DFT results

Calculations on BaCaSn in Pnma with r²SCAN's bands fitted to HSE06's (with spin-orbit coupling) yield a band gap of the bands used, in HSE06 with spin-orbit coupling of 0.54 eV. Calculations on Ag2ZnSnTe4 in I-4 with r²SCAN's bands fitted to HSE06's (with spin-orbit coupling) yield a band gap of the bands used, in HSE06 with spin-orbit coupling of 0.69 eV.